{"formula": "AgMnO2", "sg": "No. 12", "case": "(100) surface plane, 10.7 Å thick film", "xc": "PBEsol+SOC", "remark": "not the ground state", "net spin moment [μ_B/atom]": 1.00}
{"formula": "V2TiO5", "sg": "No. 63", "xc": "HISS", "net spin moment [μ_B/atom]": 0.50}
{"formula": "Fe2Co3Ni2", "case": "(100)-oriented film, ~8 Å thick, indexed on the ordered crystal's axes", "xc": "GGA-PBEsol", "net spin moment [μ_B/atom]": 1.71}
{"formula": "Rb2CoF4", "sg": "No. 139", "case": "(001) surface plane, 20.5 Å thick film", "xc": "r2SCAN meta-GGA", "net spin moment [μ_B/atom]": 0.43}
{"formula": "Mg6MnGa2", "case": "(10-10) film, about 14 Å thick (on the ordered crystal's own axes), with Sn for the outermost Ga", "xc": "HSE12s", "net spin moment [μ_B/atom]": 0.50}
{"formula": "CoNi5", "sg": "No. 187", "case": "(11-20) surface plane, 3.7 Å thick film", "xc": "HSE06 hybrid DFT", "remark": "doubtful: the run may have ended in a false, metastable or unconverged electronic or spin state", "net spin moment [μ_B/atom]": 1.11}
{"formula": "CoPt", "sg": "P4/nmm", "xc": "HSE06 hybrid DFT", "remark": "doubtful: the cells may be in different spin or electronic states, so their differences needn't come from the stated change", "net spin moment [μ_B/atom]": 1.30, "experiment": "CoPt (tetragonal, P4/mmm): saturation moment per atom 1.18 μB"}
{"formula": "BaSr2FeO5", "case": "(010)-oriented film, ~12 Å thick, indexed on the ordered crystal's axes, outermost O replaced by S", "xc": "HSE12", "net spin moment [μ_B/atom]": 0.56}
{"formula": "D03 Fe3Ge", "case": "(110) surface plane, 4.0 Å thick film", "xc": "GGA-PBEsol", "net spin moment [μ_B/atom]": 1.74}
{"formula": "MgLu2Ni9", "sg": "No. 160", "xc": "r2SCAN meta-GGA", "remark": "doubtful", "net spin moment [μ_B/atom]": 0.25}
{"formula": "Ba2SrFe2SnO9", "sg": "No. 164", "xc": "HSE06 hybrid DFT", "net spin moment [μ_B/atom]": 0.53}
{"formula": "TaMn", "sg": "No. 221", "case": "(110) surface plane, 6.4 Å thick film", "xc": "HSE06 hybrid DFT", "net spin moment [μ_B/atom]": 0.81}
{"formula": "Pt3Ni", "sg": "Pmmm", "case": "(110) surface, 6.6 Å film", "xc": "r2SCAN+rVV10", "net spin moment [μ_B/atom]": 0.60}
{"formula": "ordered PuSb0.25P0.75", "sg": "No. 221", "xc": "HSE12s", "net spin moment [μ_B/atom]": 2.48}
{"formula": "Co", "sg": "P6/mmm", "case": "(10-11) surface, 9.8 Å film", "xc": "PBEsol+SOC", "net spin moment [μ_B/atom]": 1.69}
{"formula": "MgMnRhPt", "case": "(110) film, about 9 Å thick, with Cd for the outermost Mg", "xc": "MGGAC", "net spin moment [μ_B/atom]": 1.22}